DFT results

HSE06-D3(BJ)//r2SCAN+rVV10 with a ωB97M-V cluster correction run on otherwise H-terminated Si(001)-(2×1), reaction Si3H8(g) → Si3H7* + H* (dissociative adsorption) at the two atoms of one dimer (bare Si and bare Si), simulation cell of area 2.36 nm² (remark: not checked against measurements) finished: pre-reaction adsorption energy (negative = energetically favorable) = -0.76 eV, reaction energy relative to the separated reactants = -2.78 eV